{"compound": "Cr3CoP4", "space_group": "Pm", "method": "r2SCAN", "number of 3d electrons per chromium atom in filled states": 5.1, "centroid of the occupied Cr 3d PDOS (E_F = 0) [eV]": -2.67, "number of 3d electrons per cobalt atom in filled states": 7.9, "centroid of the occupied Co 3d PDOS (E_F = 0) [eV]": -2.48, "number of 3p electrons per phosphorus atom in filled states": 3.7, "centroid of the occupied P 3p PDOS (E_F = 0) [eV]": -4.42}
{"compound": "Ag2Co2GeO6", "space_group": "C2/m", "method": "r²SCAN+U", "number of 4p electrons per germanium atom in filled states": 0.9, "band center ε_4p − E_VBM of occupied Ge states [eV]": -5.47, "number of 2p electrons per oxygen atom in filled states": 5.0, "band center ε_2p − E_VBM of occupied O states [eV]": -3.70}
{"compound": "CaAu", "space_group": "Cmcm", "method": "r2SCAN", "number of 5d electrons per gold atom in filled states": 9.8, "centroid of the occupied Au 5d PDOS (E_F = 0) [eV]": -4.82}
{"compound": "Rb2NaZn2F7", "space_group": "I4/mmm", "method": "r2SCAN", "number of 4p electrons per rubidium atom in filled states": 6.0, "band center ε_4p − E_VBM of occupied Rb states [eV]": -8.42, "number of 3d electrons per zinc atom in filled states": 10, "band center ε_3d − E_VBM of occupied Zn states [eV]": -3.19, "number of 2p electrons per fluorine atom in filled states": 5.8, "band center ε_2p − E_VBM of occupied F states [eV]": -2.57}
{"compound": "Ba3Pd8In", "space_group": "R3m", "method": "r2SCAN", "number of 5p electrons per barium atom in filled states": 5.9, "centroid of the occupied Ba 5p PDOS (E_F = 0) [eV]": -13.28, "number of 4d electrons per palladium atom in filled states": 9.5, "centroid of the occupied Pd 4d PDOS (E_F = 0) [eV]": -2.34, "number of 5s electrons per indium atom in filled states": 1.6, "centroid of the occupied In 5s PDOS (E_F = 0) [eV]": -4.63}
{"compound": "Ru2NbGa", "space_group": "P4/mmm", "method": "r2SCAN", "number of 4p electrons per gallium atom in filled states": 2.1, "centroid of the occupied Ga 4p PDOS (E_F = 0) [eV]": -4.26}
{"compound": "Sc2HfNbO", "space_group": "P4/mmm", "method": "r2SCAN", "number of 2p electrons per oxygen atom in filled states": 4.9, "centroid of the occupied O 2p PDOS (E_F = 0) [eV]": -6.67}
{"compound": "La15Ni8O32", "space_group": "Cm", "method": "r²SCAN+U", "number of 2p electrons per oxygen atom in filled states": 4.9, "centroid of the occupied O 2p PDOS (E_F = 0) [eV]": -3.03}
{"compound": "CaPd6Ge4", "space_group": "P-6m2", "method": "r2SCAN", "number of 4d electrons per palladium atom in filled states": 9.3, "centroid of the occupied Pd 4d PDOS (E_F = 0) [eV]": -3.75, "number of 4s electrons per germanium atom in filled states": 1.5, "centroid of the occupied Ge 4s PDOS (E_F = 0) [eV]": -9.26, "number of 4p electrons per germanium atom in filled states": 2.9, "centroid of the occupied Ge 4p PDOS (E_F = 0) [eV]": -3.96}
{"compound": "La3Ni2In3", "space_group": "P-62m", "method": "r2SCAN", "number of 5d electrons per lanthanum atom in filled states": 2.3, "centroid of the occupied La 5d PDOS (E_F = 0) [eV]": -1.97, "number of 4f electrons per lanthanum atom in filled states": 0.2, "centroid of the occupied La 4f PDOS (E_F = 0) [eV]": -1.14, "number of 3d electrons per nickel atom in filled states": 8.9, "centroid of the occupied Ni 3d PDOS (E_F = 0) [eV]": -1.57}
{"compound": "ScCrSi", "space_group": "Pnma", "method": "r2SCAN", "number of 3d electrons per scandium atom in filled states": 1.9, "centroid of the occupied Sc 3d PDOS (E_F = 0) [eV]": -1.97, "number of 3d electrons per chromium atom in filled states": 5.0, "centroid of the occupied Cr 3d PDOS (E_F = 0) [eV]": -2.11, "number of 3p electrons per silicon atom in filled states": 3.4, "centroid of the occupied Si 3p PDOS (E_F = 0) [eV]": -2.78}
{"compound": "K2NiAs2", "space_group": "Cmcm", "method": "r²SCAN+rVV10", "number of 3p electrons per potassium atom in filled states": 6.0, "band center ε_3p − E_VBM of occupied K states [eV]": -15.33, "number of 3d electrons per nickel atom in filled states": 8.9, "band center ε_3d − E_VBM of occupied Ni states [eV]": -1.55, "number of 4s electrons per arsenic atom in filled states": 1.7, "band center ε_4s − E_VBM of occupied As states [eV]": -11.04}
{"compound": "PbCrO4", "space_group": "Pnma", "method": "r2SCAN", "number of 6s electrons per lead atom in filled states": 1.9, "band center ε_6s − E_VBM of occupied Pb states [eV]": -5.21, "number of 6p electrons per lead atom in filled states": 0.7, "band center ε_6p − E_VBM of occupied Pb states [eV]": -3.50, "number of 3d electrons per chromium atom in filled states": 3.9, "band center ε_3d − E_VBM of occupied Cr states [eV]": -3.98}
{"compound": "La4S2Br3", "space_group": "P-3m1", "method": "r²SCAN+rVV10", "number of 4p electrons per bromine atom in filled states": 5.2, "centroid of the occupied Br 4p PDOS (E_F = 0) [eV]": -5.47}
{"compound": "Zr2CoSi2", "space_group": "C2/m", "method": "r2SCAN", "number of 4d electrons per zirconium atom in filled states": 3.2, "centroid of the occupied Zr 4d PDOS (E_F = 0) [eV]": -2.32, "number of 3d electrons per cobalt atom in filled states": 7.9, "centroid of the occupied Co 3d PDOS (E_F = 0) [eV]": -2.26, "number of 3p electrons per silicon atom in filled states": 3.0, "centroid of the occupied Si 3p PDOS (E_F = 0) [eV]": -3.53}
{"compound": "C9H10CeNO12", "space_group": "P-1", "method": "r²SCAN+rVV10", "number of 2p electrons per nitrogen atom in filled states": 3.2, "band center ε_2p − E_VBM of occupied N states [eV]": -6.24, "number of 1s electrons per hydrogen atom in filled states": 0.4, "band center ε_1s − E_VBM of occupied H states [eV]": -9.18, "number of 5d electrons per cerium atom in filled states": 1.1, "band center ε_5d − E_VBM of occupied Ce states [eV]": -6.46}
{"compound": "Ca2HfPt4Ge3", "space_group": "P-4m2", "method": "r2SCAN", "number of 5d electrons per hafnium atom in filled states": 3.0, "centroid of the occupied Hf 5d PDOS (E_F = 0) [eV]": -3.10, "number of 5d electrons per platinum atom in filled states": 9.0, "centroid of the occupied Pt 5d PDOS (E_F = 0) [eV]": -4.03, "number of 4s electrons per germanium atom in filled states": 1.5, "centroid of the occupied Ge 4s PDOS (E_F = 0) [eV]": -9.37}
{"compound": "Sr2Au2BiSb", "space_group": "P-6m2", "method": "r²SCAN+rVV10", "number of 5s electrons per antimony atom in filled states": 1.7, "centroid of the occupied Sb 5s PDOS (E_F = 0) [eV]": -10.05, "number of 5p electrons per antimony atom in filled states": 4.4, "centroid of the occupied Sb 5p PDOS (E_F = 0) [eV]": -3.10}
{"compound": "Rh8InSb2", "space_group": "Immm", "method": "r2SCAN", "number of 5s electrons per antimony atom in filled states": 1.5, "centroid of the occupied Sb 5s PDOS (E_F = 0) [eV]": -10.52, "number of 5p electrons per antimony atom in filled states": 3.1, "centroid of the occupied Sb 5p PDOS (E_F = 0) [eV]": -4.61}
{"compound": "Ca2CePaP4", "space_group": "P2/m", "method": "r2SCAN", "number of 5d electrons per cerium atom in filled states": 2.1, "number of 4f electrons per cerium atom in filled states": 1.2, "centroid of the occupied Ce 4f PDOS (E_F = 0) [eV]": -0.38, "number of 6d electrons per protactinium atom in filled states": 2.9, "number of 5f electrons per protactinium atom in filled states": 1.6, "centroid of the occupied Pa 5f PDOS (E_F = 0) [eV]": -1.79}
{"compound": "K4AgCu3F12", "space_group": "I4/mmm", "method": "r²SCAN+U", "number of 2p electrons per fluorine atom in filled states": 5.7, "band center ε_2p − E_VBM of occupied F states [eV]": -3.34}
{"compound": "NbRh3Sn2", "space_group": "Imma", "method": "r2SCAN", "number of 5p electrons per tin atom in filled states": 2.6, "centroid of the occupied Sn 5p PDOS (E_F = 0) [eV]": -4.39}
{"compound": "Rb2HPO4·2H2O", "space_group": "P2_1/c", "method": "r2SCAN", "number of 4p electrons per rubidium atom in filled states": 6.0, "band center ε_4p − E_VBM of occupied Rb states [eV]": -8.67, "number of 1s electrons per hydrogen atom in filled states": 0.4, "band center ε_1s − E_VBM of occupied H states [eV]": -6.58, "number of 3p electrons per phosphorus atom in filled states": 1.1, "band center ε_3p − E_VBM of occupied P states [eV]": -4.50}
{"compound": "Rh5Ge2Si", "space_group": "Pbam", "method": "r2SCAN", "number of 3p electrons per silicon atom in filled states": 2.6, "centroid of the occupied Si 3p PDOS (E_F = 0) [eV]": -4.56}